DFT results

| Formula | Case | Functional | Remark | Isotropic part of the ¹¹⁵In hyperfine tensor [MHz] | ¹¹⁵In hyperfine interaction along the principal axis of weakest coupling [MHz] | ¹¹⁵In A-tensor principal value (middle by absolute value) [MHz] | Principal hyperfine parameter Aii of ¹¹⁵In (largest in magnitude) [MHz] |
|---|---|---|---|---|---|---|---|
| indium zinc oxide (amorphous, 5 In per 1 Zn) | In atom (neighbours O at 2.13, 2.18, 2.18, 2.18, 2.19 and 2.29 Å; nearest metal In at 3.09 Å; 4.64 Å from the defect) at an O vacancy with one H 2.5 Å away (charge 0; as H on metal; the missing O was bonded to 3 In and 1 Zn; the metals nearest to the vacant site are In at 2.0 Å, In at 2.4 Å, In at 2.5 Å, In at 2.5 Å and Zn at 3.7 Å) | DFT (r2SCAN) | not checked against measurements; a learned potential made the glass; it may ionize in a larger cell; this method's Ga and In couplings were 30 to 70% too small in two measured radicals; the isotropic part lacks core polarization; this form is never the stable one in HSE06 | 72.0 | 70.6 | 71.3 | 74.0 |
| amorphous indium gallium zinc oxide with an atomic ratio of In:Ga:Zn = 1:2:1 | In atom (neighbours O at 2.11, 2.12, 2.14 and 2.18 Å; H at 1.98 Å; nearest metal Ga at 3.18 Å; 1.98 Å from the defect) at an O vacancy holding one H (charge 0; as H on metal; the missing O was bonded to 1 In, 1 Ga and 1 Zn; nearest metals Zn at 1.7 Å, Ga at 2.0 Å, In at 2.6 Å, Ga at 3.1 Å and Ga at 3.3 Å) | LAK on r2SCAN geometries | not checked against measurements; a learned potential made the glass; it may ionize in a larger cell; the isotropic part lacks core polarization; this form is never the stable one in HSE06 | 1016 | 990 | 992 | 1065 |
| indium zinc oxide (amorphous, 1 In per 5 Zn) | In atom (neighbours O at 2.06, 2.14, 2.14 and 2.27 Å; H at 1.81 Å; nearest metal Zn at 3.00 Å; 1.81 Å from the defect) at an O vacancy holding one H (charge 0; as H on metal; the missing O was bonded to 3 In; nearest metals In at 2.1 Å, In at 2.2 Å, In at 2.8 Å, In at 3.5 Å and Zn at 3.6 Å) | LAK on r2SCAN geometries | not checked against measurements; a learned potential made the glass; it may ionize in a larger cell; the isotropic part lacks core polarization; this form is never the stable one in HSE06 | -36.5 | -23.7 | -42.5 | -43.3 |
| amorphous In-Ga oxide (In:Ga = 2:1) | In atom (neighbours O at 2.07, 2.11 and 2.14 Å; nearest metal Ga at 3.01 Å; 2.21 Å from the defect) with the most spin in its sphere at an O vacancy holding one H (charge 0; as H on metal; the missing O was bonded to 2 In and 2 Ga; nearest metals Ga at 1.9 Å, Ga at 2.1 Å, In at 2.2 Å, In at 2.6 Å and Ga at 3.4 Å) | DFT (r2SCAN) | not checked against measurements; a learned potential made the glass; the structure isn't a minimum in HSE06; it may ionize in a larger cell; this method's Ga and In couplings were 30 to 70% too small in two measured radicals; the isotropic part lacks core polarization; this form is never the stable one in HSE06 | 4619 | 4543 | 4546 | 4769 |
| InGaZnO₄ in the amorphous phase | In atom (neighbours O at 2.10, 2.16, 2.21 and 2.24 Å; H at 2.16 Å; nearest metal Zn at 2.79 Å; 1.94 Å from the defect) with the most spin in its sphere at an O vacancy holding one H (charge 0; as H on metal; the missing O was bonded to 3 In and 1 Zn; nearest metals Zn at 1.8 Å, In at 1.9 Å, In at 2.3 Å, In at 2.3 Å and Ga at 3.5 Å) | DFT (r2SCAN) | not checked against measurements; a learned potential made the glass; it may ionize in a larger cell; this method's Ga and In couplings were 30 to 70% too small in two measured radicals; the isotropic part lacks core polarization; this form is never the stable one in HSE06 | 4009 | 3939 | 3942 | 4145 |
| indium gallium oxide (amorphous, 1 In per 5 Ga) | In atom (neighbours O at 2.01, 2.05, 2.12, 2.14 and 2.35 Å; nearest metal Ga at 2.99 Å; 5.05 Å from the defect) at an O vacancy with one H 3.1 Å away (charge 0; as a hydroxyl; the missing O was bonded to 1 In and 2 Ga; the metals nearest to the vacant site are Ga at 1.5 Å, Ga at 1.5 Å, Ga at 3.0 Å, In at 3.0 Å and In at 3.4 Å) | DFT (r2SCAN) | not checked against measurements; a learned potential made the glass; this method's Ga and In couplings were 30 to 70% too small in two measured radicals; the isotropic part lacks core polarization; this form is never the stable one in HSE06 | 271 | 269 | 271 | 272 |